Simulation summary

At the DFT-LDA level, the ordered Ga0.6Al0.4P (1 0 0) surface (C2, No. 5) (slab thickness = 12.9 Å) shows an ionization potential of 4.97 eV.
According to GGA-PBEsol, BaZn2Al (R-3m, No. 166) has a volume per atom of 24.2 Å3/atom.